{"formula": "clean (110) surface of molybdenum", "case": "reaction acetone → C3H5O* + H* (by C-H scission), 1.12 nm² cell", "xc": "optB88-vdW//r²SCAN+rVV10", "remark": "not checked against measurements", "energy of the adsorbed products relative to the separated reactants, with surface annealing [eV]": -2.40}